DFT results

- mercury zinc sulfide HgZn3S4 [Pmn2_1, #31], (110) surface, terminated by HgS over ZnS: r2SCAN meta-GGA out-of-plane displacement of outer sulfur atoms (positive away from the slab centre) 0.06 Å, out-of-plane displacement of outer mercury atoms (positive away from the slab centre) -0.39 Å
- Sc-Ag-In compound Sc5Ag4In [P4/mmm, #123], (100) surface, terminated by 4 Ag (out of Ag4In) over 5 Sc: r2SCAN meta-GGA workfunction 4.05 eV
- magnesium beryllium sulfide MgBe2S3 [Cc, #9], native beryllium interstitial, in the growth that favours it most: r2SCAN with HSE06 band edges defect formation energy at mid-gap 1.54 eV
- sulphotsumoite (Bi3Te2S), dilute Mg impurity: r2SCAN+rVV10 (remark: it replaces Bi; with a chemical potential of 0.0 eV for the replaced atom) solution energy E_sol (elemental solute reference) -1.92 eV
- BiSbI6 [C2, #5]: r2SCAN+rVV10 shortest Sb–I distance 3.02 Å, shortest Bi–I distance 3.08 Å
- Sr2MoO4 [Pbca], (010) surface, ending in O over Sr, from the bulk band edges: r2SCAN+U ionization energy 2.35 eV
- CaV0.625Sn0.375O3 [Pnma, #62], randomly substituted solid solution: r2SCAN+U formation enthalpy -2.79 eV per atom
- 2H-MoS2 [P63/mmc], N on S's site next to Se on S's site: HSE06 hybrid DFT binding energy for p-type limit, EF = Ev (positive means attraction) 0.03 eV, binding energy for neutral defects (positive means attraction) 0.03 eV
- Mg3CdTe4 [P-4m2], Co on Mg's site, site 2f at 0.5 0.5 0.25: HSE06 hybrid DFT acceptor level (0/−) above Ev 2.23 eV, acceptor level (0/−) below Ec 0.55 eV
- matteuccite (NaHSO4·H2O), (010) surface, terminated by HO over H: r2SCAN meta-GGA position of filled surface states above the valence band edge 0.38 eV, average surface stress (fxx + fyy)/2 (positive in tension) 0.4 N/m
- 4H-silicon carbide, native carbon interstitial neighboring germanium replacing silicon: HSE06 hybrid DFT (remark: shallow levels aren't counted) max. stable charge state 2 e, lower limit of the stable charge-state range -2 e
- Hf5Ge3 [P63/mcm], (10-11) surface, ending in half a plane of Hf over Ge: r2SCAN meta-GGA workfunction 3.70 eV
- orthorhombic Y2W3O12 [Pbcn], Zr on Y's site, in the growth that favours it most: r2SCAN with HSE06 band edges formation energy in the +1 charge state with the Fermi level at the valence band maximum -3.21 eV, formation energy in the 0 charge state with the Fermi level at the valence band maximum 1.87 eV, formation energy in the -1 charge state with the Fermi level at the valence band maximum 7.57 eV
- strontium tin selenide SrSn3Se4 [Cmmm, #65], (010) surface, terminated by SrSnSe2 over Sn2Se2 and, on the other side, terminated by Sn2Se2 over SrSnSe2: r2SCAN+rVV10 avg. surface energy γs 0.36 J/m2, tensile surface stress averaged over both faces and all in-plane directions 0.2 N/m
- delafossite silver ferrite [R-3m, #166]: r2SCAN+U formation enthalpy -1.17 eV per atom
- LaAuSb [P63/mmc], neutral Au vacancy, Au-rich: r2SCAN+rVV10 formation energy before relaxation 1.05 eV
- Al5As3S3 [Pmm2, #25], magnesium replacing aluminum, site 2g at 0 0.35 0.03: r2SCAN with HSE06 band edges (remark: further charges may be stable) emission FWHM at room temperature for electron capture in charge state 0 0.47 eV
- magnesium indium sulfide Mg2In2S5 [R3m, #160]: r2SCAN+rVV10 out-of-plane distance between a layer's outermost nuclei 12.62 Å, lattice strain on going from bulk to free-standing monolayer -1.6 %, basal spacing of the crystal 14.64 Å, shortest interlayer contact 3.05 Å
- zircon-type yttrium arsenate, native oxygen interstitial: r2SCAN with HSE06 band edges double acceptor level (−/2−) above Ev 3.35 eV, double acceptor level (−/2−) below Ec 2.76 eV
- Hf0.259Zr0.741Se2 [P-3m1, #164], randomly substituted solid solution: r2SCAN+rVV10 heat of mixing 0.3 meV/atom, Ω (regular solution model) 0.005 eV per shared site, crystal density 5.90 g/cm3, unit-cell volume increase over the Vegard value 0.0 %
- Mg6SnO8 [Fm-3m], Mg and Sn on each other's sites, charge: 0: r2SCAN meta-GGA formation energy of a close antisite pair 1.22 eV
- Sr3GaN3 [P63/m], N on Ga's site: HSE06 hybrid DFT (remark: further charges may be stable) transition level (2+/0) above Ev 1.34 eV, transition level (2+/0) below Ec 0.09 eV
- CrSn(PO4)2(010) slab [P2_1/m, #11], terminated by 2 O over CrSnP2O4, from the bulk band edges: r2SCAN+U ionization energy 5.81 eV
- strontium bismuth tantalate (SrBi2Ta2O9) [Aea2, #41], (010) surface, terminated by half a layer of O over Ta, from the bulk band edges: HSE06 hybrid DFT ionization energy 9.43 eV
- cadmium zinc telluride CdZnTe2 [R3m, #160], chromium replacing zinc: HSE06 hybrid DFT acceptor level (0/−) above Ev 1.22 eV, acceptor level (0/−) below Ec 0.47 eV
- strontium hafnium oxide Sr2HfO4 [I4_1/acd, #142]: r2SCAN meta-GGA energy above the ground-state hull 18 meV/atom, cohesive energy 6.49 eV per atom, crystal density 6.54 g/cm3, energy of formation including the spin-orbit interaction -3.440 eV per atom
- zinc germanate (Zn2GeO4) [R-3, #148], (10-11) surface, terminated by O (out of ZnO) over Zn, Zn, O, Ge, 2 O and O, from the bulk band edges: r2SCAN meta-GGA EA 5.11 eV
- SnGeTe2 [R-3m], (10-11) surface, ending in half a plane of Sn over Te, from the bulk band edges: HSE06 hybrid DFT EA 3.82 eV
- γ-In2Se3 [P61], (10-10) surface, ending in Se over half a plane of Se, 2 In, half a plane of Se and Se, from the bulk band edges: r2SCAN+rVV10 ionization energy 5.73 eV
- MgHgSn2As4 [I-4], La on Hg's site: DD-RSH-CAM (remark: further charges may be stable) donor level (+/0) above Ev 0.51 eV, donor level (+/0) below Ec 0.00 eV
- cadmium zinc telluride CdZn2Te3 [Cc, #9]: r2SCAN+rVV10 formation enthalpy -0.52 eV per atom
- CuAgO [Pn-3m], random alloy: r2SCAN meta-GGA (remark: The cell didn't keep the structure that is given, since it was strained by 7%, so its values are those of a distorted form) avg. interatomic distance for bonded Cu–O pairs 1.82 Å, avg. interatomic distance for bonded Ag–O pairs 2.11 Å